Simulation summary

gas-phase reaction ReCp(CO)2(PMe3) → ReCp(CO)2 + PMe3 by PBE0-D3(BJ) → Re-P distance to the leaving ligand in the reactant 2.314 Å, total Wiberg-Mayer bond order to the leaving ligand 0.73, relaxed force constant of the bond that breaks 237 N/m, Bader charge on the leaving ligand in the reactant 0.21 e, electronic dissociation energy to unrelaxed fragments 329 kJ/mol